When SrAl2S4 (Cccm, #66) is calculated with r2SCAN, the net moment is 0.00 μB per atom.

We ran r2SCAN on CuMnInTe3 (Cc) and found that its net moment is 0.00 μB per atom.

We ran r2SCAN on RbEuAs2O7 (R3m) (remark: the magnetic order is undecided) and found that its net moment is 0.55 μB per atom.

We ran r2SCANh on Tl2BaHgF6 (R-3, #148) and found that its net moment is 0.00 μB per atom.

When La8Fe2As9 (C2/m, #12) is calculated with r2SCAN, the net moment is 0.00 μB per atom.

When NaCuHf(CN2)3 (P6_3, #173) is calculated with r2SCANh, the net moment is 0.00 μB per atom.

We ran r2SCAN+U+rVV10 on CoTeO4 (Pnc2, #30) and found that its net moment is 0.00 μB per atom.

We ran r2SCAN+U+rVV10 on CsCrF3 (C2/c, #15) and found that its net moment is 0.00 μB per atom.

When chalcopyrite CuBTe2 is calculated with r2SCANh, the net moment is 0.00 μB per atom.

When Ti2Ir2Al (I4/mmm, #139) is calculated with r2SCAN, the net moment is 0.00 μB per atom.

When NaLaPtSn (F-43m, #216) is calculated with PBE, the net moment is 0.00 μB per atom.

When zircon-type NbBO4 is calculated with r2SCAN+U, the net moment is 0.00 μB per atom.

We ran r2SCAN+rVV10 on CsRbSc2Cl6 (P6_3/mmc, #194) and found that its net moment is 0.00 μB per atom.

We ran r2SCAN on CsKMn2P2 (P4/nmm, #129) and found that its net moment is 0.00 μB per atom.

We ran r2SCAN+U on NiMoF6 (R-3, #148) and found that its net moment is 0.00 μB per atom.

When LaCuBi2 (P4/nmm, #129) is calculated with r2SCAN, the net moment is 0.00 μB per atom.

When Al2Nb6O11 (P-3m1, #164) is calculated with PBE, the net moment is 0.00 μB per atom.

We ran r2SCAN+rVV10 on CsNa2Au3S3 (Pmma, #51) and found that its net moment is 0.00 μB per atom.

We ran r2SCAN on Cs3IO4 (I-43m, #217) and found that its net moment is 0.00 μB per atom.

We ran r2SCAN+rVV10 on Cs4TaSbCl12 (P4/mmm, #123) and found that its net moment is 0.00 μB per atom.

We ran PBE on K3NbSe4 (I-43m, #217) and found that its net moment is 0.00 μB per atom.

When Li2Mn4Au3 (Aem2, #39) is calculated with r2SCAN, the net moment is 0.00 μB per atom.

When AuSnF8 (C2/c, #15) is calculated with r2SCAN, the net moment is 0.00 μB per atom.

When NaBaW2O6 (P4/mmm, #123) is calculated with r2SCAN (remark: the magnetic order is undecided), the net moment is 0.00 μB per atom.

When Ba2FeSbO6 (P-3m1, #164) is calculated with r2SCAN, the net moment is 0.00 μB per atom.

We ran r2SCAN on LaPtB (I41md) and found that its net moment is 0.00 μB per atom.

We ran r2SCAN+rVV10 on TlScSe2 (P63/mmc) and found that its net moment is 0.00 μB per atom.

We ran r2SCAN+rVV10 on CaSiO2(OH)2 (Cc, #9) and found that its net moment is 0.00 μB per atom.

We ran r2SCAN+rVV10 on TlCu3O4 (Fm-3m) and found that its net moment is 0.00 μB per atom.

When Mg2CoH5 (I4mm) is calculated with r2SCAN, the net moment is 0.00 μB per atom.

When Sr4Fe4O11 (C2/m) is calculated with r2SCAN+U, the net moment is 0.00 μB per atom.

When ilmenite-type ZnSiO3 is calculated with r2SCANh, the net moment is 0.00 μB per atom.